Computed values

Bis(cyclopentadienyl)dimethylhafnium adsorbed on a-HfO2 slab with 6.7 surface OH per nm² (1.19 nm² cell) was studied in r2SCAN+rVV10 (remark: not checked against measurements; one patch of a glass that a learned potential made), where its molecular adsorption energy (negative if bound) equals -1.22 eV.
an isolated pair of neutral I and Lu atoms (lowest electronic state found, head-on collision, by centre-of-mass energy) was studied in scalar-relativistic PBE0 (remark: not checked against measurements), where its distance of closest approach (at 1000 eV) equals 0.740 Å and its distance of closest approach (at 3000 eV) equals 0.546 Å.
Within ωB97M-V//ωB97X-D3(BJ), gaseous PtOBr2 (name: dibromooxoplatinum) (remark: the singlet is spin-contaminated, so the true gap may differ much; a ground state's spin is unsure) is found to have an electronic energy of the singlet relative to the triplet of 0.09 eV.
A Ga atom (bonded to 4 O; 3.79 Å from the defect) at an O vacancy (charge 0; the missing O was bonded to 2 Ga and 1 Zn; nearest metals Zn at 1.6 Å, Ga at 1.6 Å, Ga at 2.7 Å, Zn at 3.7 Å and Ga at 3.7 Å) in amorphous Ga-Zn-O with Ga:Zn = 1:1 was studied in LAK on r2SCAN geometries (remark: such values missed their lab check; a learned potential made the glass), where its quadrupole coupling C_Q of ⁷¹Ga equals 12.4 MHz.
the aqueous SiH(GeH3)(OH)-GeH3 + HF reaction (Si–Ge cleavage, SiGe cluster model) (3 further explicit waters, etchant at 1 mol/L, an alternative to the lowest path found, associative path) was studied in ωB97M-V/SMD//B3LYP-D4 (remark: this method missed its lab check; a structure keeps a stray imaginary mode; ωB97M-V's barriers for Ge and SiGe are far above those from measured etch rates), where its Gibbs energy barrier at 25 °C (largest rise from the reactants or any minimum reached first) equals 75.3 kJ/mol.
Within HSE06 hybrid DFT, a copper-on-zirconium substitution in baddeleyite (ZrO2) (charge +2, spin 3/2, about C1 symmetry, nucleus: O with 2 Zr at 2.08 to 2.11 Å and 1 O at 2.28 Å, 2.73 Å from the atom with the most spin) (remark: a lower, rearranged state exists; the ground state is unsure) is found to have an isotropic ¹⁷O hyperfine coupling a of -15.8 MHz, an axial ¹⁷O hyperfine coupling b (A∥ = a + 2b) of -37.6 MHz, a quadrupole coupling eQVzz/h of ¹⁷O of -12.0 MHz, a field-gradient asymmetry η of 0.27, a net spin on the atom (in its Voronoi cell) of 0.733 electrons and a net s spin on the atom (in its PAW sphere) of 0.011 electrons.
Within r2SCAN+rVV10//rev-vdW-DF2, solid Zr(C8H9)(C7H7) (C8H9 has SMILES C=CCc1ccc[cH-]1, C7H7 has SMILES C1=CC=C[CH-]C=C1) (molecular crystal, space group P21/c, 4 formula units per primitive cell, an ordered model of a disordered crystal) (remark: the same calculation in rev-vdW-DF2 missed its lab check on differences between like compounds) is found to have a static sublimation energy (no vibrations) of 117.9 kJ/mol and a sublimation enthalpy at 298 K (estimated as the static energy minus 2RT) of 112.9 kJ/mol.
Within LAK on r2SCAN geometries, an In atom (bonded to 5 O at 2.04 to 2.20 Å) (the lower in coupling of 2 such) in amorphous In-Ga-Zn-O (In:Ga:Zn = 1:1:2) (defect-free, quenched sample 5) (remark: such values missed their lab check, which had only other elements; a learned potential made the glass) is found to have a quadrupole coupling C_Q of ¹¹⁵In of -226 MHz.